Computed values

Crystal & System & Theory & Remark & Ga 1s binding energy shift in the initial-state approximation, relative to the Ga mean in the pristine film [eV] & Ga 1s binding energy shift in the initial-state approximation, relative to the same atom without the defect [eV] \\
\hline
amorphous 1:3:2 indium-gallium-zinc oxide & Ga atom (bonded to 4 O; 3.27 Å from the defect) at an O vacancy holding one H (charge +1; as H on metal; the missing O was bonded to 2 Ga and 1 Zn; nearest metals Ga at 2.0 Å, Ga at 2.0 Å, Zn at 2.9 Å, Ga at 3.2 Å and Ga at 3.3 Å) & DFT-r2SCAN & not checked against measurements; a learned potential made the glass; without the cell's charged background, about 0.2 eV higher per unit of positive charge; with the core hole its sign may differ & -0.22 & 0.04 \\